DFT results

- O-vacancy defect near the interface between Si4O5N2 and Si(001), 1.9 Å into the amorphous Si4O5N2 from interface 1, total charge 0, reaction: among the atoms of Si-Si + H2O, a step that breaks Si-Si and O-H and forms Si-H and Si-H: HISS (remark: one path at one site in one model; not checked against measurements) ΔE_rxn 0.26 eV
- m-HfO2 (110) slab in vacuum (P21/c, 8 cation layers), H2O uptake: 1 per 38 Å² per face: r²SCAN+rVV10 (remark: not checked against measurements) E_form from bulk monoclinic P21/c and free molecular H2O at 0 K 295.3 meV per cation
- beta-Ga2O3 (C2/m), vacancy of Ga next to interstitial H, charge -2, on the Ga site with 4 O at 1.84 to 1.87 Å, the Ga site with 4 O at 1.84 to 1.87 Å and the Ga site with 4 O at 1.84 to 1.87 Å, atom: O with 3 Ga at 1.89 to 1.94 Å, 2.0 Å from the defect: r²SCAN ΔSCF (remark: such values missed their lab check) ΔEB(O 1s) relative to the same site in the perfect lattice -1.83 eV, O 1s XPS chemical shift vs. the mean of all oxygen sites in the defect-free crystal -1.73 eV, initial-state component of the oxygen 1s XPS chemical shift, referenced to the same crystallographic site in the defect-free host -1.90 eV, ΔEB(O 1s) due to final-state effects (vs. the same site in the pristine host) 0.07 eV
- the reaction Si3H8* + F* → SiH3SiH2SiH2* + HF* on Si-terminated TaSi2(10-12): optB88-vdW//rev-vdW-DF2 (remark: not checked against measurements) reaction energy relative to isolated adsorbed species, without coadsorbate interactions 0.53 eV
- amorphous InGaZnO_x (In/Ga/Zn molar ratio 5/1/3), In atom (bonded to 6 O at 2.07 to 2.50 Å), defect-free, melt-quenched sample 4: r²SCAN with semicore states (remark: such values missed their lab check, which had only other elements; a learned potential made the glass) nuclear quadrupole interaction constant C_Q(¹¹⁵In) -280 MHz
- NiI* on NiSi(010) (Ni/Si termination, cell with b < a < c): rev-vdW-DF2 minimum bond length from adsorbed-species nickel to surface silicon 2.19 Å, shortest Ni-Ni bond length at the adsorbate/surface interface 2.48 Å, minimum bond length from adsorbed-species iodine to surface nickel 2.70 Å, Ni–I bond length in the adsorbate 2.52 Å
- cubic Al2 Pt1 (Fm-3m), cubic fluorite phase, [110] tensile loading, zero lateral and shear stresses: r²SCAN ΔV/V0 at 15% tensile strain 7.7 %, ΔV/V0 at 17.5% tensile strain 9.5 %
- decomposition of adsorbed SiH3OC(CH3)(CHC(CH3)(O)) to adsorbed SiH2OC(CH3)(CHC(CH3)(O)) and an adsorbed hydrogen atom on the silicon-terminated (011) surface of RhSi in the MnP structure (indexed with b < a < c): r²SCAN+rVV10//rev-vdW-DF2 (remark: the same calculation in rev-vdW-DF2 missed its lab check; a lower, chelated state may have been missed; the saddle is mainly another motion than the bond's breaking) activation energy from the adsorbed reactant 0.07 eV
- O vacancy with one H inside, in amorphous InZnO (cation ratio In:Zn = 1:5): DD-PBE0 (remark: a learned potential made the glass; not checked against measurements; leaves out sites that trap nothing; some of its traps are shallow in r2SCAN, and may ionise in a larger cell) spread (1σ) of the +1/-1 defect transition level over sites 0.34 eV, σ[ε(+1/-1)] over sites, any downhill hops included for each charge state 0.34 eV
- fluorinated α-Al2O3(0001) with 10.2×10¹⁴ F/cm², reaction Al* + 3 F* + 3 HNMe2(g) → Al vacancy + Al(NMe2)3(g) + 3 HF(g) at a top Al atom (originally bonded to 3 F and 3 O), with surface reconstruction, 1.37 nm² surface cell: RPBE//r²SCAN+rVV10 (remark: r2SCAN+rVV10 missed its lab check on which materials etch; the starting site has a lower form; the surface has many rebuilt forms, and lower ones may exist) energy of the overall reaction per atom removed 6.24 eV
- CuAu-I ordered InGaAs2 (P-4m2), vacancy of As next to interstitial H, In and Ga in alternate (001) planes (the real alloy is mostly random), charge 0, Cs symmetry: PBEsol at r²SCAN's lattice (remark: the structure may be metastable in r2SCAN) d(H–Ga) at the defect (64-atom host supercell, 1 k-point) 1.591 Å
- monoclinic B4 C1 (Cm), interstitial Ti (Ti_{i}): r²SCAN (remark: the spin is unsure; a lower state may be missing) unpaired-spin count for q = +4 0.0, unpaired-spin count for q = +3 1, unpaired-spin count for q = +2 0.0, unpaired-spin count for q = +1 1, unpaired-spin count for q = -1 1, unpaired-spin count for q = -2 0.0
- clean AlAs(110), band of the rock of CH3 bonded to C (the 2nd highest in wavenumber of 3 such; 2 modes per cell) at the reacting site after the step AsH2C(CH3)3(g) → AsHC(CH3)3* + H* (at two bonded surface atoms (bare Al and bare As)), A_cell = 1.4 nm²: PBEsol (remark: not checked against measurements; the product may have lower forms; rough, from few k-points) in-plane infrared intensity Ix + Iy per cell 4.4 km/mol
- clean (111) facet of Cu, reaction CoCp2 → C10H9Co* + H* (by C-H scission; CoCp2 = bis(cyclopentadienyl)cobalt) at a full inhibitor layer of butanethiol (bound by BuSH → C4H9S* + ½ H2; 6.1 per nm²), less one molecule per cell,, slab cell with a surface area of 1.48 nm²: r²SCAN+rVV10 (remark: not checked against measurements) ETS − E(separated reactants) 1.57 eV, transition-state energy relative to the adsorbed state 2.19 eV, increase in TS energy caused by the inhibitor, relative to the uninhibited surface, each at its best site 1.70 eV, ΔEr for forming the adsorbed products from the non-interacting reactants 0.91 eV
- AlN(0001) with 0.75 ML NH2 and 0.25 ML NH3 together capping every top Al atom, Al atom (bonded to 3 C, and to N of the surface) of intact adsorbed AlMe3, coverage 1.00 × 10¹⁴ cm⁻²: r²SCAN ΔSCF on r²SCAN+rVV10 geometries (remark: its lab check passed, but had no case like this; the slab has an unscreened polarization field) final-state contribution to the Al 2p3/2 core-level shift relative to the substrate peak 0.43 eV
- H adatom on Ir(111) precovered with 3.9 NH per nm², lateral cell area: 1.03 nm²: rev-vdW-DF2 (remark: the layer has a lower arrangement that the search missed; the search may have missed a lower arrangement of the layer) minimum bond length from adsorbed-species hydrogen to surface iridium 1.61 Å
- SiO2 (amorphous, OH surface density 4.1/nm²), etch step (*O)SiF3 + PF5(g) → *OPF4 + SiF4(g) (PF5 breaking the last Si-O back bond; once the site has reacted with 2 HF), reacting Si initially has nearest neighbors F at 1.56, 1.57 and 1.57 Å and O at 1.60 Å and loses its bond to the one at 1.60 Å, 1.45 nm² cell: rev-vdW-DF2//r²SCAN+rVV10 (remark: not checked against measurements; one patch of a glass that a learned potential made; one site of one small amorphous model; the surface is metastable, as it has a lower form) reactant adsorption energy (negative if bound) -0.35 eV, E(separated products) − E(separated reactants) 0.07 eV, energy of the separated products relative to the separated reactants for the best site found -0.17 eV, reaction energy from separated reactants to adsorbed products -0.13 eV
- amorphous InGaZnO4 quenched at 3 K/ps, Zn atom (bonded to 4 O; 3.26 Å from the defect) at interstitial H (charge -1; as a hydroxyl; nearest metals Zn at 2.5 Å, Zn at 2.6 Å, Ga at 2.7 Å, Zn at 2.8 Å and Ga at 3.2 Å): r²SCAN (remark: not checked against measurements; a learned potential made the glass; metals trap two of the electrons, and in HSE06 such forms are almost never as stable as charge +1; includes a lasting rearrangement of the glass; without the cell's charged background, about 0.2 eV higher per unit of positive charge; with the core hole its sign may differ) initial-state zinc 1s core-electron binding energy minus its mean value in the film without defects 0.28 eV, defect-induced initial-state shift in the Zn 1s binding energy of the same atom 0.02 eV
- wurtzite ZnO with 8.33% of the anions replaced by Se, Zn48O44Se4 supercell, cell shape and volume relaxed to zero stress: r²SCAN+rVV10 (remark: not checked against measurements) thickness-extensional coupling factor squared, k_t² 7.3 %
- polar orthorhombic ZrO2 (space group 29) with cation-site Be at 3.12% and compensating O vacancies on 1.56% of the O sublattice, (001) layer strained biaxially by 0%, random alloy modelled by a single Zr31BeO63 SQS, no domain walls, long axis as 1 and polarization direction as 3, fluorite taken as the nonpolar reference: r²SCAN+rVV10 (remark: not checked against measurements) d33,f along the film normal -7.54 pm/V
- gaseous SiMe3(CH2Ph)⁺, doublet, cation of: (benzyl)trimethylsilane: ωB97X-D3(BJ) zero-point energy 6.285 eV
- isolated neutral Rb–La diatomic system, unrestricted formalism, lowest electronic state obtained: scalar-relativistic r²SCAN ⟨S²⟩ at 2.4 Å 2.05, ⟨S²⟩ at 2.6 Å 2.09, ⟨S²⟩ at 2.8 Å 2.16, ⟨S²⟩ at 3 Å 2.23, ⟨S²⟩ at 3.25 Å 2.28
- diamond cubic Si (Fd-3m), Zn on Si's site next to interstitial Fe, charge 0, spin 2, about Cs symmetry, nucleus: Zn with 4 Si at 2.29 to 2.48 Å and 1 Fe at 2.41 Å, part of the defect, 2.41 Å from the atom with the most spin: PBEsol on HSE06 geometries (remark: the isotropic part lacks core polarization) ⁶⁷Zn isotropic hyperfine interaction A_iso 0.39 MHz, ⁶⁷Zn dipolar hyperfine coupling T (A∥ = a_iso + 2T) -0.81 MHz
- clean, fully strained Si0.25Ge0.75(001)-2×1, lattice-matched in plane to Si (strain −3.0%), reaction GeH4(g) → GeH3* + H* (dissociative adsorption) at the two atoms of one dimer (bare Si and bare Si), lateral cell area of 2.36 nm²: rev-vdW-DF2//r²SCAN+rVV10 (remark: r2SCAN+rVV10 missed its lab check on barriers; one random arrangement of the alloy; other bonds change too; the saddle covers only part of the step) forward reaction barrier from the adsorbed state 0.40 eV, saddle-point energy relative to the separated reactants 0.08 eV